Simulation summary

Formula & Symmetry & Functional & Result \\
\hline
Ag2InGaO4 & P2/m & HSE06 & calculated band gap 1.7 eV \\
Cd2SeS & I-42d & HSE06 & net magnetic moment 0.0 μB per atom \\
Sc4S3 & R-3m & r2SCAN & volume 19 Å³ per atom \\
Ca2VN3 & C2/c & r2SCAN & bulk modulus 103 GPa \\